NaAu2Ga4 in Pnma / r²SCAN / volume-normalized absorption cross section of a small nanosphere in water (400–700 nm) 14 μm²/μm³ / volume-normalized absorption cross section of a small nanosphere in water (700–1350 nm) 3.4 μm²/μm³
Pd15PtBi4 in P4/mmm, No. 123 / r²SCAN / volume-normalized absorption cross section of a small nanosphere in water (400–700 nm) 13 μm²/μm³ / volume-normalized absorption cross section of a small nanosphere in water (700–1350 nm) 3.7 μm²/μm³
La2IrCu2 in C2/m / r²SCAN / volume-normalized absorption cross section of a small nanosphere in water (400–700 nm) 15 μm²/μm³ / volume-normalized absorption cross section of a small nanosphere in water (700–1350 nm) 5.7 μm²/μm³
Ti2NbMn in P4/mmm / r²SCAN / volume-normalized absorption cross section of a small nanosphere in water (400–700 nm) 9.2 μm²/μm³ / volume-normalized absorption cross section of a small nanosphere in water (700–1350 nm) 3.9 μm²/μm³
RbMo6Se7 in R-3 / r²SCAN / volume-normalized absorption cross section of a small nanosphere in water (400–700 nm) 7.9 μm²/μm³ / volume-normalized absorption cross section of a small nanosphere in water (700–1350 nm) 3.0 μm²/μm³
YPt8 in I4/mmm, No. 139 / r²SCAN / volume-normalized absorption cross section of a small nanosphere in water (400–700 nm) 16 μm²/μm³ / volume-normalized absorption cross section of a small nanosphere in water (700–1350 nm) 3.3 μm²/μm³
Y5IrSe4 in I4/mmm, No. 139 / r²SCAN / volume-normalized absorption cross section of a small nanosphere in water (400–700 nm) 19 μm²/μm³ / volume-normalized absorption cross section of a small nanosphere in water (700–1350 nm) 16 μm²/μm³
Dy4Ir7Ge6 in Im-3m, No. 229 / r²SCAN / volume-normalized absorption cross section of a small nanosphere in water (400–700 nm) 8.1 μm²/μm³ / volume-normalized absorption cross section of a small nanosphere in water (700–1350 nm) 2.7 μm²/μm³
CaYPd4Ga2 in P-6m2, No. 187 / r²SCAN / volume-normalized absorption cross section of a small nanosphere in water (400–700 nm) 29 μm²/μm³ / volume-normalized absorption cross section of a small nanosphere in water (700–1350 nm) 5.4 μm²/μm³
Mg2Ni2PtZn5 in P4/mbm, No. 127 / r²SCAN / volume-normalized absorption cross section of a small nanosphere in water (400–700 nm) 17 μm²/μm³ / volume-normalized absorption cross section of a small nanosphere in water (700–1350 nm) 5.3 μm²/μm³
ScAgGa2 in Cmcm, No. 63 / r²SCAN / volume-normalized absorption cross section of a small nanosphere in water (400–700 nm) 14 μm²/μm³ / volume-normalized absorption cross section of a small nanosphere in water (700–1350 nm) 4.8 μm²/μm³
BaNi8P4 in I4/m, No. 87 / r²SCAN / volume-normalized absorption cross section of a small nanosphere in water (400–700 nm) 22 μm²/μm³ / volume-normalized absorption cross section of a small nanosphere in water (700–1350 nm) 5.4 μm²/μm³
Mg2Zn4Ga3 in P-1, No. 2 / r²SCAN / volume-normalized absorption cross section of a small nanosphere in water (400–700 nm) 5.9 μm²/μm³ / volume-normalized absorption cross section of a small nanosphere in water (700–1350 nm) 2.6 μm²/μm³
LaIn3 in I4/mmm, No. 139 / r²SCAN / volume-normalized absorption cross section of a small nanosphere in water (400–700 nm) 17 μm²/μm³ / volume-normalized absorption cross section of a small nanosphere in water (700–1350 nm) 3.5 μm²/μm³
Y2CuZn3Ga4 in P-4m2, No. 115 / r²SCAN / volume-normalized absorption cross section of a small nanosphere in water (400–700 nm) 14 μm²/μm³ / volume-normalized absorption cross section of a small nanosphere in water (700–1350 nm) 5.5 μm²/μm³
Y3Ru2Ir in P4/mmm, No. 123 / r²SCAN / volume-normalized absorption cross section of a small nanosphere in water (400–700 nm) 21 μm²/μm³ / volume-normalized absorption cross section of a small nanosphere in water (700–1350 nm) 7.3 μm²/μm³